Simulation summary

* monoclinic (P21/c) ZrO2 with Gd on 12.5% of the cation sites and compensating vacancies on 3.12% of the O sites, clamped to the polar phase's (001) plane at -2% biaxial strain, in its own lowest orientation, one quasi-random Zr28Gd4O62 cell: HSE06 on r2SCAN+rVV10 geometries (remark: not checked against measurements; 4f levels left out) computed bandgap (counting any defect levels) 5.2 eV
* 1L-MoSe2/1L-WSe2/1L-MoSe2 (AbA CaC AcA from the bottom), sites lettered from the bottom, anions in capitals, strained to a common lattice: DFT-LDA (remark: not checked against measurements) computed bandgap 1.0 eV
* wurtzite Al0.67Sc0.33N with Ga on 16.7% of the cation sites, (0001) film at 0% biaxial strain, one quasi-random Al24Sc16Ga8N48 cell: HSE06 on r2SCAN+rVV10 geometries (remark: this method missed its lab check) computed bandgap (counting any defect levels) 4.6 eV
* Mg/Si co-doped rocksalt AlN with 8.33% Mg and 8.33% Si on the cation sites, stress-free, one quasi-random Al40Mg4Si4N48 cell: r2SCAN meta-GGA (remark: the same calculation in HSE06 missed its lab check) computed bandgap (counting any defect levels) 4.5 eV
* rutile TiO2, (101) film strained 25% of the way to the lattice of WO2, space group P21/c: DFT-LDA (remark: not checked against measurements; its symmetry isn't settled) computed bandgap 1.9 eV
* tetragonal (P42/nmc) ZrO2 with Nd on 18.8% of the cation sites and compensating vacancies on 4.69% of the O sites, stress-free, one quasi-random Zr26Nd6O61 cell: HSE06 hybrid DFT (remark: not checked against measurements; the tetragonal cell is distorted, and is tetragonal only on average; nearer to cubic than to tetragonal; 4f levels left out) computed bandgap (counting any defect levels) 5.3 eV
* ZrO2 with the monoclinic P21/c structure and 6.25% cationic substitution by Si, clamped to the polar phase's (001) plane at +2% biaxial strain, in its own lowest orientation, one quasi-random Zr30Si2O64 cell: DFT-LDA (remark: not checked against measurements) computed bandgap (counting any defect levels) 3.7 eV
* rs-Al0.67Sc0.33N doped with 2.08 cation% Be and 2.08 anion% O, stress-free, one quasi-random Al31Sc16BeN47O cell: HSE06 on r2SCAN+rVV10 geometries (remark: this method missed its lab check) computed bandgap (counting any defect levels) 2.6 eV
* BaZrO3 perovskite, (001) film at -2% biaxial strain, space group I4/mcm: DFT-LDA (remark: not checked against measurements) computed bandgap 3.3 eV
* antipolar orthorhombic (Pbca) HfO2 doped with 3.12 cat.% Ba, charge-compensated by oxygen vacancies on 1.56% of the O sites, clamped to the polar phase's (111) plane at +3% biaxial strain, in its own lowest orientation, one quasi-random Hf31BaO63 cell: HSE06 on r2SCAN+rVV10 geometries (remark: not checked against measurements) computed bandgap (counting any defect levels) 5.7 eV
* polar Pca2₁ phase of Hf0.5Zr0.5O2 with 12.5 cat.% Gd and compensating vacancies on 3.12% of O sites, (001) film at -2% biaxial strain, one quasi-random Hf14Zr14Gd4O62 cell: r2SCAN+rVV10 (remark: not checked against measurements; 4f levels left out) computed bandgap (counting any defect levels) 4.2 eV
* tetragonal (P42/nmc) ZrO2 with Sr on 3.12% of the cation sites and compensating vacancies on 1.56% of the O sites, clamped to the polar phase's (111) plane at -2% biaxial strain, in its own lowest orientation, one quasi-random Zr31SrO63 cell: HSE06 on r2SCAN+rVV10 geometries (remark: not checked against measurements) computed bandgap (counting any defect levels) 5.6 eV
* wurtzite Al0.67Sc0.33N co-doped with Mg (8.33% of cation sites) and Hf (8.33% of cation sites), stress-free, one quasi-random Al24Sc16Hf4Mg4N48 cell: HSE06 hybrid DFT (remark: this method missed its lab check) computed bandgap (counting any defect levels) 3.6 eV
* wurtzite GaN doped with 16.7% Er on the cation sites, stress-free, one quasi-random Ga40Er8N48 cell: r2SCAN meta-GGA (remark: the same calculation in HSE06 missed its lab check; 4f levels left out) computed bandgap (counting any defect levels) 2.4 eV
* Hf0.75Zr0.25O2 in the polar orthorhombic phase (space group Pca2_1, No. 29) with uncompensated V_O on 4.69% of O sites, stress-free, one quasi-random Hf24Zr8O61 cell, lowest unconstrained path found for polarization reversal in 32 formula units: HSE06 on r2SCAN+rVV10 geometries (remark: the saddle is unconfirmed) computed bandgap (at the transition state) 1.9 eV
* AbA BaC structure of the antiparallel (AP) bilayer with MgCl2 above H-MoTe2, sites lettered from the bottom, anions in capitals, strained to a common lattice: HSE06 on r2SCAN+rVV10 geometries (remark: not checked against measurements) computed bandgap 1.4 eV
* polar orthorhombic (Pca21) ZrO2 with N on 3.12% of the anion sites and compensating vacancies on 1.56% of the O sites, (001) film at +2% biaxial strain, Zr32O61N2 cell: HSE06 on r2SCAN+rVV10 geometries (remark: not checked against measurements) computed bandgap (counting any defect levels) 4.4 eV
* m-phase HfO2 with P21/c symmetry, clamped to the polar phase's (001) plane at 0% biaxial strain, in its own lowest orientation: HSE06 on r2SCAN+rVV10 geometries (remark: not checked against measurements) computed bandgap 5.8 eV
* polar Pca2₁ phase of HfO2 with 6.25 cat.% Al and compensating vacancies on 1.56% of O sites, (001) film at -1% biaxial strain, one quasi-random Hf30Al2O63 cell: r2SCAN+rVV10 (remark: not checked against measurements) computed bandgap (counting any defect levels) 4.3 eV
* TiO2 crystallized in the anatase phase, (001) film strained 50% of the way to the lattice of SrRuO3, space group I41/amd: G0W0@PBEsol on r2SCAN+rVV10 geometries (remark: not checked against measurements) computed bandgap 3.7 eV
* polar orthorhombic (Pca21) HfO2 with Sc on 12.5% of the cation sites and Nb on 12.5% of the cation sites, stress-free, one quasi-random Hf24Sc4Nb4O64 cell: DFT-LDA (remark: not checked against measurements) computed bandgap (counting any defect levels) 3.0 eV
* Hf0.5Zr0.5O2 with the tetragonal P42/nmc structure, clamped to the polar phase's (001) plane at +1% biaxial strain, in its own lowest orientation, one quasi-random Hf16Zr16O64 cell: r2SCAN+rVV10 (remark: not checked against measurements) computed bandgap 4.9 eV
* planar-constrained hexagonal h-ZnO with 33.3% of the cations replaced by Cd, stress-free, one quasi-random Zn32Cd16O48 cell: HSE06 on r2SCAN+rVV10 geometries (remark: this method missed its lab check) computed bandgap (counting any defect levels) 1.9 eV
* 8-formula-unit CaTiO3 perovskite supercell with 6 La substituted for Ca and 6 Al for Ti, one quasi-random cell, stress-free, space group Amm2: HSE06 on r2SCAN+rVV10 geometries (remark: not checked against measurements) computed bandgap 4.4 eV
* Ga-Nb co-doped m-ZrO2 (P21/c), 3.12 cat% Ga and 3.12 cat% Nb, stress-free, one quasi-random Zr30GaNbO64 cell: HSE06 hybrid DFT (remark: not checked against measurements) computed bandgap (counting any defect levels) 4.7 eV
* TiO2 in the rutile structure with Sn occupying 1 of the Ti sites in 8 formula units, (110) film at 0% biaxial strain, space group C2/m: r2SCAN+rVV10 (remark: not checked against measurements) computed bandgap 2.3 eV
* tetragonal P42/nmc phase of HfO2 with La (3.12% of cation sites) and Gd (3.12% of cation sites), charge-balanced by vacancies on 1.56% of the O sublattice, stress-free, one quasi-random Hf30LaGdO63 cell: DFT (PBEsol) (remark: not checked against measurements; the tetragonal cell is distorted, and is tetragonal only on average; 4f levels left out) computed bandgap (counting any defect levels) 4.2 eV
* Mg-substituted m-phase ZrO2 (P21/c) with a Mg cation fraction of 3.12% and a compensating O-vacancy fraction of 1.56%, clamped to the polar phase's (111) plane at 0% biaxial strain, in its own lowest orientation, one quasi-random Zr31MgO63 cell: r2SCAN meta-GGA (remark: not checked against measurements; the monoclinic phase is strongly distorted) computed bandgap (counting any defect levels) 4.3 eV
* t-ZrO2:Al (P42/nmc) with 6.25% Al on the cation sublattice and 1.56% charge-compensating V_O on the O sublattice, clamped to the polar phase's (111) plane at -3% biaxial strain, in its own lowest orientation, one quasi-random Zr30Al2O63 cell: HSE06 on r2SCAN+rVV10 geometries (remark: not checked against measurements) computed bandgap (counting any defect levels) 5.4 eV
* magnesium- and tantalum-doped TiO2 anatase (1 Mg and 2 Ta in place of titanium in 8 formula units), lowest arrangement found, stress-free, space group Cm: HSE06 on r2SCAN+rVV10 geometries (remark: not checked against measurements) computed bandgap 3.7 eV
* wurtzite AlN doped with 8.33% B on the cation sites, (0001) film at -1% biaxial strain, one quasi-random Al44B4N48 cell: HSE06 on r2SCAN+rVV10 geometries (remark: this method missed its lab check) computed bandgap (counting any defect levels) 5.9 eV
* wurtzite AlN doped with 4.17% Er on the cation sites, stress-free, one quasi-random Al46Er2N48 cell: DFT (PBEsol) (remark: the same calculation in HSE06 missed its lab check; 4f levels left out) computed bandgap (counting any defect levels) 3.9 eV